DFT results

* Al₂Ru₃Ti, film with its surfaces parallel to the (010) planes, thickness ≈ 13 Å, indexed as {110} in the underlying cubic cell, Ag substituted for the outermost Al: HSE03 WF 4.60 eV
* Ti2TaCo3 (Imma), (001) surface, 17.6 Å film: HSE06 hybrid DFT WF 4.47 eV
* Nb₃CN₂(010) surface (#4), 15.6 Å thick: TASK WF 3.02 eV
* Sn₂Ni₃Sb(110) surface (#63), 5.9 Å thick: DFT (PBEsol) WF 4.49 eV
* Al₂YLa(110) surface (#123), 20.6 Å thick: r2SCAN meta-GGA WF 3.01 eV
* AuBa₂(100) surface (#140), 15.7 Å thick: HSEsol WF 2.30 eV
* NbMo2 (I4/mmm), (001) surface, 4.8 Å film: r2SCAN meta-GGA WF 3.60 eV
* RuPtP, (110) film, about 8 Å thick: vdW-DF-cx WF 4.98 eV